Calculated properties

According to r2SCAN, Hf₂TiNbN₄ [I4̄m2] has a theoretical density of 10.51 g/cm^3, an atomization energy per atom of 7.07 eV/atom and a N(EF) of 0.415 per eV per atom.
According to r2SCAN, La2Si2As2P3H [P21] has a bulk elastic modulus of 65 GPa.
According to r2SCAN+rVV10, LiGaSiAs₂Te [Cc] has a theoretical density of 4.40 g/cm^3, an E_compound − E_competing phases of 71 meV/atom and an atomization energy per atom of 3.44 eV/atom.
According to HSE06, HgGa2SiP4 [Pmn21] has a theoretical bandgap energy of 2.08 eV.